Simulation summary

When K5Na3O4 in I-42m is calculated with HSE06 hybrid DFT, the computed VBM–CBM gap is 3.23 eV.

When magnesium sulfide in #223 is calculated with HSE06 hybrid DFT, the computed VBM–CBM gap is 4.07 eV.